DFT results

bare monoclinic HfO2(-111), surface Hf atom (bonded to 6 O and H; 0.8 Å below the adsorbate-free surface's top heavy atom; one of 2 alike) beside reacted trisilylamine (split into SiH3 (on O) and H6NSi2 (on Hf)), coverage 0.76 per nm²; PBEsol ΔSCF on r2SCAN+rVV10 geometries (remark: its lab check passed, but had no case like this; other products may be lower; less sure for a transition metal in a compound); core-level Hf 4f7/2 binding-energy shift (relative to the substrate's own line) -0.14 eV